Computed values

Q: What does r²SCAN+rVV10 give for the band of the Si-Ge stretch of GeH3 bonded to Si (mixed with the motion of the slab's own bonds; 2 modes per cell) at the reacting site after the step Ge2H6(g) → GeH3* + GeH3* (at the two atoms of one dimer (bare Si and bare Si)) on otherwise H-covered Si(001)-2×1 (2.4 nm² cell) (remark: not checked against measurements; the product may have lower forms; less sure, as it couples to atoms that were held)?
A: The IR intensity per cell from the dynamic dipole normal to the surface is 0.0 km/mol.

Q: What does PBEsol ΔSCF on r²SCAN+rVV10 geometries give for a surface O atom (bonded to Ga, and to Si of the adsorbate; 0.1 Å below the adsorbate-free surface's top heavy atom) beside the adsorbed product of the step O-H* + SiH3(NiPr2) → O-SiH3* + HNiPr2 on GaAs(110), with one OH on each top Ga and one H on each top As (coverage 0.74 per nm²) (remark: its lab check passed, but had no case like this; the surface is metastable, as it has a lower form; the product may have lower forms)?
A: The O 1s binding energy (referenced to the vacuum level of the adsorbate-free surface, calibrated to one measured line) is 535.44 eV.

Q: What does RPBE on r²SCAN geometries give for Bi diffusion via vacancies in hexagonal TaN (tantalum nitride) [P6̄m2, No. 187] (at a N lattice site with a paired N vacancy, rich limits bounded by the pure elements or by spontaneously forming vacancies, no competing compounds included) (remark: the same calculation in r2SCAN missed its lab check; a structure wasn't relaxed in its final electronic state; diffusion in real samples may be far faster)?
A: The Ea for diffusion, equilibrium cv, Ta-rich is 5.89 eV and the Ea for diffusion, equilibrium cv, N-rich is 7.78 eV.

Q: What does r2SCAN meta-GGA give for a Zn atom (bonded to 4 O; 2.48 Å from the defect) at interstitial H (charge -1; as a hydroxyl; nearest metals Zn at 2.3 Å, Zn at 2.4 Å, Zn at 2.5 Å, Zn at 2.5 Å and Zn at 2.5 Å) in amorphous indium-zinc oxide (1:3 In:Zn) (remark: such values missed their lab check; a learned potential made the glass; it may ionize in a larger cell; metals trap two of the electrons, and in HSE06 such forms are almost never as stable as charge +1)?
A: The zinc-67 quadrupolar coupling C_Q is 18.1 MHz and the asymmetry parameter of the nuclear quadrupole interaction is 0.15.

Q: What does r2SCAN meta-GGA give for a defect pair of a S-on-O substitution and a Zr-on-Si substitution in quartz (silica) [P3₂21, No. 154] (spin-polarized, total moment 0 μB at charge state 0 and 1 μB at charge state -1) (remark: such barriers missed their lab check, and real ones can be far lower)?
A: The height of the crossing point above the initial-state minimum in the configuration coordinate diagram, electron capture at q = 0 is 0.12 eV.

Q: What does r²SCAN+rVV10 give for an O atom (in C2F3O2; bonded to C, and to In of the surface; one of 2 alike) of the adsorbed product of the step OH* + CF3COOH → O2CCF3* + H2O on bixbyite-phase In₂O₃(111) after hydroxylation, with 3.4 OH/nm² in bridging positions (0.56 nm⁻² coverage) (remark: the product may have lower forms)?
A: The interatomic distance between bonded O and C atoms is 1.24 Å, the distance from adsorbate O to the bonded surface In atom is 2.23 Å and the z − z(top heavy atom of the adsorbate-free surface) is 0.6 Å.

Q: What does HSE06 hybrid DFT give for a Si atom (bonded to 3 N at 1.70 to 1.74 Å and 1 Br at 2.20 Å; bonded to the added Br; 2.0 Å into the amorphous Si3N4 from the interface) at a Si dangling bond (backed by three N) with added Br (charge 0; 2.6 Å into the amorphous Si3N4 from the interface) in a stack of SiO₂-on-Si₃N₄ structure (remark: one small model of the interface)?
A: The IAO atomic charge of silicon in the electronic ground state is 1.35 e.

Q: What does optB88-vdW on rev-vdW-DF2 geometries give for an ordered monolayer of the carboxylic acid C11H5F17O2 (R-COOH → RCOO* + ½ H2, R = 1H,1H,2H,2H-perfluorodecyl) on clean Ti(0001) (molecular coverage 2.69 nm⁻², 1 per periodic cell) (remark: not checked against measurements; r2SCAN+rVV10's magnetism here may be an artefact; a carboxylate has bent over, and binds through its carbon too; without spin, though the layer may be magnetic)?
A: The reaction energy per molecule relative to the uncoated surface and gas-phase molecules (negative = favorable) is -6.25 eV.

Q: What does r2SCAN meta-GGA give for one chlorine atom introduced into the amorphous W₂N structure (one cell, deepest site, nearby atoms: W (2.33, 2.43, 2.54, 2.54, 2.55 Å), ZPE omitted) (remark: not checked against measurements; the glass itself settled at a site, which makes this unsure; a cell of the glass isn't fully settled; a most stable site has a host atom moved to another place, and a lower one may have been missed; a learned potential made the glass)?
A: The energy of solution per solute atom at the most favorable site with respect to gas-phase Cl₂ is 0.21 eV.

Q: What does PBEsol on HSE06 geometries give for a defect pair of a La-on-Zr substitution and a Nb-on-Zr substitution in monoclinic zirconia (charge +1, spin 1/2, about C1 symmetry, nucleus: Zr with 7 O at 2.03 to 2.26 Å, 2.26 Å from the atom with the most spin) (remark: a lower, rearranged state exists)?
A: The quadrupolar coupling constant of ⁹¹Zr is -25.4 MHz and the integrated spin magnetization in the atom's Voronoi volume is -0.004 electrons.

Q: What does r²SCAN molecular dynamics give for the recoil ejection of O from the surface of clean wurtzite ZnO(101̄0) surface (one run with a 9.661 eV kick on the outermost O, 3-fold O-Zn bonded to the surface, 50° from the outward normal at a random open azimuth, 1.34 nm² surface cell at 0 K) (remark: may be off, as the trajectory didn't conserve energy well)?
A: The outward normal displacement of O at t = 7.75 fs is 0.53 Å, the outward normal displacement of O at t = 15.37 fs is 1.02 Å, the outward normal displacement of O at t = 25.42 fs is 1.54 Å, the outward normal displacement of O at t = 36.67 fs is 2.00 Å, the outward normal displacement of O at t = 52.91 fs is 2.51 Å and the outward normal displacement of O at t = 74.55 fs is 3.02 Å.

Q: What does HISS give for near-interface In_Si in an a-SiO₂/a-InGaZnO₄ stack (2.1 Å into the amorphous SiO2 from interface 1, at a site bonded to 4 O, Fermi level at the VBM of amorphous InGaZnO4, against tetragonal In and Si) (remark: one site in one model; includes a wider rearrangement of the stack; not converged with the cell's size; its depth differs with its charge; a hybrid's energy for a metal is a doubtful reference; not checked against measurements)?
A: The defect formation energy in charge state +1 is 5.93 eV.